Ti2Se(100) (Pnnm) grown on TiSi2(010) (Cmcm); r²SCAN+rVV10; work of separation 3.63 J/m²; shortest distance across 2.51 Å; contact potential -0.42 eV
ThN(100) (Fm-3m) grown on Mg3NF3(100) (Pm-3m); r²SCAN+rVV10 (remark: this method failed a lab check: work of separation); work of separation 0.95 J/m²
Cr3C2(100) (Pnma) grown on MoSe2(0001) (P6_3/mmc); r²SCAN+rVV10; shortest distance across 2.31 Å; interface dipole -0.13 eV
RuSi(110) (P2_13) grown on CdTe(110) (F-43m); r²SCAN+rVV10; work of separation 1.52 J/m²; shortest distance across 2.75 Å; interface dipole 1.20 eV
F-43m BeTe(111)B on C2/c PrNbO4(22-1); r²SCAN+rVV10; work of separation 1.32 J/m²; shortest distance across 1.55 Å; interface dipole 1.21 eV
VCoSi on top of 4H-SiC(0001); r²SCAN with HSE06 band edges (remark: this method failed its lab check); electron barrier 1.16 eV; hole barrier 1.98 eV
amorphous Si0.9B0.1O1.95 on 4H-SiC; r²SCAN (remark: a learned potential made the glass); insulator density 2.232 g/cm³; insulator's optical permittivity 2.149
AuZn(100) (Pm-3m) grown on GeAsSe(001) (Pnna); r²SCAN+rVV10; shortest distance across 2.44 Å; interface dipole -0.25 eV